Simulation summary

Q: What does LDA give for a neutral As vacancy (V_As) (next to 2 Al, 1 Ga and 1 In) in monoclinic InGa2AlAs4 in #6 (32-atom host supercell, chemical potentials taken from the elemental phases) (remark: doubtful: it includes the strain energy of another functional's geometry)?
A: The E_f is 3.08 eV.